Within GGA-PBEsol, the band of the bend of OH bonded to two Al (the 3rd highest in wavenumber of 3 such; one mode per cell) at the reacting site before the step O-H* + MoCl5 → O-MoCl4* + HCl on hydroxyl-terminated α-Al2O3(0001) (15.3 μ-OH/nm²) (1.4 nm² cell) (remark: not checked against measurements; less sure, as it couples to atoms that were held) is found to have an integrated IR absorption intensity per cell, polarised along the surface normal of 6.6 km/mol.
Within rev-vdW-DF2, the band of the wag of SiH2 bonded to Cl and Ge (one mode per cell) at the reacting site after the step SiH2Cl2(g) → SiH2Cl* + Cl* (at the two atoms of one dimer (bare Si and bare Ge)) on (2×1) Si(001) with H termination everywhere else (2.4 nm² cell) (remark: not checked against measurements; the product may have lower forms) is found to have an integrated IR absorption intensity per cell, polarised along the surface normal of 140 km/mol.
Within r2SCAN+rVV10, the band of the bend of GeH bonded to two Ge (the lower in wavenumber of 2 such; one mode per cell) at the reacting site after the step GeH3* → GeH* + H2(g) (at two bonded surface atoms (Ge-GeH3 and Ge-H)) on Ge(110) covered with hydrogen except at the reacting site (1.4 nm² cell) (remark: not checked against measurements; this method's intensities are noisy on Si and Ge, and weak ones by twofold or more; the product may have lower forms) is found to have an integrated IR absorption intensity per cell, polarised along the surface normal of 0.0 km/mol.
The band of the bend of OH bonded to Si (the highest in wavenumber of 3 such; one mode per cell) at the reacting site before the step Hf-O-H* + HfCl4 → Hf-O-HfCl3* + HCl (earlier: HfCl4 binds at O-H and loses Cl as HCl, then H2O replaces the grafted group's Cl with OH, releasing HCl (three times)) on hydroxylated (101) face of α-cristobalite SiO2 with 4.9 OH nm⁻² present as single silanols (1.6 nm² cell) was studied in rev-vdW-DF2 (remark: not checked against measurements), where its integrated IR absorption intensity per cell, polarised along the surface normal equals 32 km/mol.